Simulation summary

freestanding ZrO₂ membrane with (110) faces and 8 cation layers, derived from the polar oIII polymorph (Pca2_1), P ∥ c, 1 × (O → 2 Cl) per face, 37 Å² cell | r2SCAN+rVV10 (remark: not checked against measurements) | effective coordination number in cation layer 1 (counted from the surface, mean of both faces): 5.8 | effective coordination number in cation layer 2 (counted from the surface, mean of both faces): 6.2 | effective coordination number in cation layer 3 (counted from the surface, mean of both faces): 6.7 | effective coordination number in cation layer 4 (counted from the surface, mean of both faces): 6.7
free-standing slab model of the anatase (I41/amd) TiO₂ (112) surface containing 3 cation layers, clean surface | r2SCAN+rVV10 (remark: not checked against measurements) | effective coordination number in cation layer 1 (counted from the surface, mean of both faces): 4.2 | effective coordination number in cation layer 2 (counted from the surface, mean of both faces): 5.9
free-standing α-Al₂O₃(112̄0) thin film (corundum, R3̄c, 6 cation layers), Miller indices referred to a 4.8 × 4.8 × 13.0 Å cell, 2 HF adsorbed per 36 Å² surface cell on each side | r2SCAN+rVV10 (remark: not checked against measurements) | effective coordination number in cation layer 1 (counted from the surface, mean of both faces): 5.3 | effective coordination number in cation layer 2 (counted from the surface, mean of both faces): 5.8 | effective coordination number in cation layer 3 (counted from the surface, mean of both faces): 5.8
a free-standing (011) film of 12 cation layers cut from polar orthorhombic (Pca21) Hf0.5Zr0.5O2, polar axis c, Hf and Zr in alternate planes, with 3 H2O taken up on each face and 1 × (H⁺ taken off on the positive face and H⁺ added on the negative face) per 37 Å² cell | r2SCAN+rVV10 (remark: not checked against measurements) | effective coordination number in cation layer 1 (counted from the polarization's positive face): 6.4 | effective coordination number in cation layer 2 (counted from the polarization's positive face): 6.9 | effective coordination number in cation layer 3 (counted from the polarization's positive face): 6.8 | effective coordination number in cation layer 4 (counted from the polarization's positive face): 6.8 | effective coordination number in cation layer 5 (counted from the polarization's positive face): 6.8 | effective coordination number in cation layer 6 (counted from the polarization's positive face): 6.8
unsupported 6-cation-layer HfO₂ (100) slab cleaved from the antipolar Pbca phase, planes indexed in a 10.0 Å × 5.2 Å × 5.0 Å cell, 3 O → 2 N exchanges at a coverage of 1 per 26 Å² cell on each face | r2SCAN+rVV10 (remark: not checked against measurements) | effective coordination number in cation layer 1 (counted from the surface, mean of both faces): 4.8 | effective coordination number in cation layer 2 (counted from the surface, mean of both faces): 5.8 | effective coordination number in cation layer 3 (counted from the surface, mean of both faces): 6.8
free-standing wurtzite (P6_3mc) AlN(112̄0) slab with 8 cation layers, clean surface | r2SCAN+rVV10 (remark: not checked against measurements) | effective coordination number in cation layer 1 (counted from the surface, mean of both faces): 3.0 | effective coordination number in cation layer 2 (counted from the surface, mean of both faces): 4.0 | effective coordination number in cation layer 3 (counted from the surface, mean of both faces): 4.0 | effective coordination number in cation layer 4 (counted from the surface, mean of both faces): 4.0
free-standing rutile (P42/mnm) GeO₂(001) slab with 13 cation layers, clean surface | r2SCAN+rVV10 (remark: not checked against measurements) | effective coordination number in cation layer 1 (counted from the surface, mean of both faces): 4.0 | effective coordination number in cation layer 2 (counted from the surface, mean of both faces): 5.8 | effective coordination number in cation layer 3 (counted from the surface, mean of both faces): 5.9 | effective coordination number in cation layer 4 (counted from the surface, mean of both faces): 6.0 | effective coordination number in cation layer 5 (counted from the surface, mean of both faces): 6.0 | effective coordination number in cation layer 6 (counted from the surface, mean of both faces): 6.0